With r2SCAN, we obtain for Ag₂CuO₆Pt₂ (space group No. 12) an effective mass of electrons at an angle of 5° to the crystallographic a axis of 1.0 m₀, an electron effective mass along a direction 5° from the reciprocal axis c* of 1.6 m₀ and an electron effective mass along b of 2.9 m₀.

With r2SCAN, we obtain for KLiWO4 (space group Cc) a conduction-band effective mass at 15° from the c axis of 0.87 m₀, an electron effective mass at 15° from the normal to the bc plane of 1.2 m₀ and an electron effective mass along b of 2.1 m₀.

With r²SCAN+rVV10, we obtain for CdCl₂F₂Rb₂ (space group No. 139) an electron mass m* in the basal (ab) plane of 0.55 m₀ and an electron effective mass along the c axis of 0.40 m₀.

With r²SCAN+U+rVV10, we obtain for Cl₆Fe₂Rb (space group No. 5) an electron effective mass along the c axis of 3.8 m₀.

Calculations on Cs₃Se₄Ta (space group No. 62) with r²SCAN+rVV10 yield an a-axis electron effective mass of 1.7 m₀, an electron effective mass along the c axis of 2.4 m₀ and an electron effective mass along b of 3.2 m₀.

Calculations on Br₆GaK₃Na₂ (space group No. 12) with r²SCAN+rVV10 yield an electron effective mass along b of 0.40 m₀, an electron effective mass along a direction 3° from the reciprocal axis c* of 1.1 m₀ and an effective mass of electrons at an angle of 3° to the crystallographic a axis of 4.7 m₀.

With r2SCAN, we obtain for CaAl2SiO6 (space group C2) an effective mass of electrons at an angle of 10° to the crystallographic a axis of 0.42 m₀, an electron effective mass along b of 0.47 m₀ and an electron effective mass along a direction 10° from the reciprocal axis c* of 0.49 m₀.

With r2SCAN, we obtain for Ag2MgSiS4 (space group I-4) an electron mass m* in the basal (ab) plane of 0.26 m₀ and an electron effective mass along the c axis of 0.28 m₀.

Calculations on NaNp₃Rb₂S₈ (space group No. 7) with r²SCAN+rVV10 yield an electron effective mass along b of 3.2 m₀ and an electron effective mass along the c axis of 4.4 m₀.

With r²SCAN+U, we obtain for CoLiO₇P₂ (space group No. 4) an a-axis electron effective mass of 2.2 m₀.

Calculations on Cs2Pb3F8 (space group C2/m) with r2SCAN yield an electron effective mass along b of 0.59 m₀, an electron effective mass along a direction 15° from [101̄] of 0.74 m₀ and an electron effective mass along a direction 26° from [101] of 0.99 m₀.

Calculations on F₈Ga₂InLi (space group No. 147) with r2SCAN yield an electron mass m* in the basal (ab) plane of 0.81 m₀ and an electron effective mass along the c axis of 0.56 m₀.

With r2SCAN, we obtain for Cs2Pb(NO3)2Cl2 (space group I41/amd) an electron mass m* in the basal (ab) plane of 2.3 m₀.

With r²SCAN+rVV10, we obtain for C₁₁H₁₂N₂O₂ (space group No. 4) an effective mass of electrons at an angle of 2° to the crystallographic a axis of 2.2 m₀, an electron effective mass along b of 6.9 m₀ and an electron effective mass along a direction 2° from the reciprocal axis c* of 15 m₀.

With r²SCAN+U+rVV10, we obtain for Li2TlCrBr6 (space group R3) an electron mass m* in the basal (ab) plane of 2.1 m₀ and an electron effective mass along the c axis of 3.0 m₀.

With r2SCAN, we obtain for AcO₆PtPu (space group No. 163) an electron mass m* in the basal (ab) plane of 23 m₀ and an electron effective mass along the c axis of 48 m₀.